DFT results

| Formula | System | Method | Remark | ΔE_seg(Ga) relative to the middle of the film, < 0 if favorable [eV per Ga] |
|---|---|---|---|---|
| a free-standing (0001) film of 7 cation layers cut from wurtzite (P63mc) AlN | 2×2 cell, with 3 × (OH⁻ added on the positive face and H⁺ added on the negative face), doped with 1 Ga for Al per 33 Å² cell, dopants in the outermost cation layer at the polarization's negative face | PBEsol on r2SCAN+rVV10 geometries | the same calculation in r2SCAN+rVV10 missed its lab check | -0.089 |
| unsupported 6-cation-layer (100) slab cleaved from ferroelectric o-ZrO2 (Pca21) | polar axis along c, 1×2 supercell, clean surfaces, 2 Ga substituting for Zr in the outermost cation layer, 1 O vacancy, both per 51 Å² supercell | r2SCAN+rVV10 | this method missed its lab check; the doped film is only metastable; the doped film is only metastable with the dopants in the middle | -1.139 |